ωB97M-V//ωB97X-D3(BJ) gives the gas-phase dissociative ionization e⁻ + Te(OH)(OMe) → Te(OH)⁺ + OCH3 + 2 e⁻ (remark: not checked against measurements) a thermochemical threshold energy at 0 K of 10.90 eV.
PBEsol on HSE06 geometries gives C on N's site next to a vacancy of O in Si2N2O (space group Cmc21) (charge +2, spin 1/2, about C1 symmetry, nucleus: Si with 1 O at 1.62 Å and 3 N at 1.71 to 1.74 Å, 4.46 Å from the atom with the most spin) a net spin on the atom (in its Voronoi cell) of 0.004 electrons.
ωB97M-V//PBE0-D3(BJ) predicts that the gas-phase reaction Ru(allyl)2(cod) + NH3 → Ru(allyl)(NH2)(cod) + propene (cod: 1,5-cyclooctadiene) (remark: not checked against measurements) has a reaction enthalpy at 298 K of 94.9 kJ/mol, a Gibbs energy of reaction at 298 K and 1 bar of 78 kJ/mol, a Gibbs energy of reaction at 500 K and 1 bar of 67 kJ/mol and a Gibbs energy of reaction at 700 K and 1 bar of 57 kJ/mol.
rev-vdW-DF2 gives the reaction SiH2SiH2* → 2 SiH2* on Si-terminated C49-TiSi2(021) (axes a < c < b) (remark: the saddle has no imaginary mode on a rigid slab; an earlier saddle may be higher) a Si-Si distance in the transition state (breaking bond) of 3.27 Å, a net Bader charge on the adsorbate in the transition state of -0.61 e and a zero-point correction to the forward barrier of -0.05 eV.
transition-state theory on r²SCAN+rVV10 predicts that the reaction HfCl4 → HfCl3* + Cl* at a full inhibitor layer of acetic acid (bound by AcOH → C2H3O2* + ½ H2; 7.6 per nm²) on bare Ru(0001) surface (1.57 nm² supercell, gas pressure 10 Pa) (remark: not checked against measurements; the inhibitors move aside, over an unknown barrier; with estimated vibrations) has a log10 of the prefactor of the reaction from the adsorbed state in s⁻¹ (250 °C) of 12.0 and a log10 of the rate constant of the reaction from the adsorbed state in s⁻¹ (250 °C) of -4.7.
RPBE ΔSCF on r²SCAN+rVV10 geometries predicts that a Cl atom (bonded to 3 Rh of the surface) of adsorbed atomic Cl on pristine Rh(111) (surface concentration Γ = 1.01 nm⁻²) (remark: not checked against measurements) has a core-level Cl 2p3/2 binding-energy shift (relative to Cl bonded to H in gaseous HCl, after adding the adsorbate-free surface's work function) of -3.69 eV.
DFT-r2SCAN predicts that an O atom (bonded to 3 In; 2.66 Å from the defect) at an O vacancy holding two H (charge 0; as two H on metals; the missing O was bonded to 4 In; nearest metals In at 2.2 Å, In at 2.2 Å, In at 2.2 Å, In at 2.3 Å and In at 3.7 Å) in amorphous In-Ga-Zn-O (In:Ga:Zn = 4:1:1) (remark: such values missed their lab check; a learned potential made the glass; includes a lasting rearrangement of the glass) has a quadrupole coupling C_Q of ¹⁷O of 4.72 MHz and a field-gradient asymmetry η of 0.70.
transition-state theory on optB88-vdW//r²SCAN+rVV10 predicts that the reaction Ru(EtCp)2 → Ru(EtCp)* + EtCp* (Ru(EtCp)2 = bis(ethylcyclopentadienyl)ruthenium) at a full inhibitor layer of butanethiol (bound by BuSH → C4H9* + S* + ½ H2; 2.7 per nm²) on bare W(110) surface (1.48 nm² supercell, gas pressure 10 Pa) (remark: not checked against measurements; a structure isn't fully relaxed; from a constrained structure, not a true saddle; the final products' energy is unknown; the inhibitors move aside, over an unknown barrier; with estimated vibrations) has a log10 of the net rate per site in s⁻¹, ignoring competing reactions (150 °C) of -37.0, a log10 of the net rate per site in s⁻¹, ignoring competing reactions (250 °C) of -30.3 and a log10 of the net rate per site in s⁻¹, ignoring competing reactions (350 °C) of -25.7.
ωB97M-V//ωB97X-D3(BJ) predicts that gaseous GaO2 (name: gallium dioxide) has an adiabatic electron affinity of 4.00 eV.
PBE0-D3(BJ) predicts that the gas-phase reaction Te(SiMe3)Cl → TeCl + SiMe3 has a Te-Si distance to the leaving ligand in the reactant of 2.529 Å, a total Wiberg-Mayer bond order to the leaving ligand of 0.91, a relaxed force constant of the bond that breaks of 144 N/m, a Bader charge on the leaving ligand in the reactant of 0.57 e and an electronic dissociation energy to unrelaxed fragments of 305 kJ/mol.
DFT-r2SCAN gives O-site vacancy in a low-density amorphous InGaZnO4 model (5.53 g/cm³) (N = 168 atoms, sample 5) (remark: a learned potential made the glass; not checked against measurements; the RPA puts such levels lower in energy; corrected for the glass's own relaxation) a transition level below conduction band (+2/0, between each charge's most stable site) of -0.22 eV.
PBE0-D3(BJ)/SMD//B3LYP-D4 with no outer waters gives the aqueous half-reaction [CeO(H2O)6]²⁺ + H2O + H⁺ + e⁻ ⇌ [Ce(OH)(H2O)7]²⁺ (remark: the same calculation in ωB97M-V/SMD missed its lab check; the method's mean absolute error on like measurements is 0.38 V) a standard reduction potential vs SHE of 1.40 V.